DFT results

Ga5GeP3S (space group C2221)
functional: r2SCAN
total magnetic moment per atom: 0.0 μB/atom

Rb2SbCl5 (space group No. 107)
functional: r²SCAN+rVV10
total magnetic moment per atom: 0.0 μB/atom

Ca3BiBr3 (space group No. 221)
functional: r²SCAN+rVV10
total magnetic moment per atom: 0.0 μB/atom

ZrIBr (space group P-3m1)
functional: r²SCAN+rVV10
total magnetic moment per atom: 0.0 μB/atom